Calculated properties

With r2SCAN+SOC, we obtain for IrPd [P4/mmm] an electronic density of states near the Fermi level (within about 0.2 eV) of 1.036 states/eV per atom.

Calculations on ordered HfSi₀.₅Ge₀.₅ [Amm2, no. 38] with PBEsol+SOC yield an electronic density of states near the Fermi level (within about 0.2 eV) of 0.232 states/eV per atom.

Calculations on Li₃Tl [Fm-3m, no. 225] (+0.5% biaxial strain in the (111) plane) with HISS yield an electronic density of states near the Fermi level (within about 0.2 eV) of 0.338 states/eV per atom, an average vF of 9.882 10⁵ m/s, a strain energy per atom of 0.169 meV per atom and an average in-plane normal stress (+ tensile, − compressive) of 0.315 GPa.

With HSE06, we obtain for W₂Ge₃ [I4/mmm, no. 139] an electronic density of states near the Fermi level (within about 0.2 eV) of 0.369 states/eV per atom.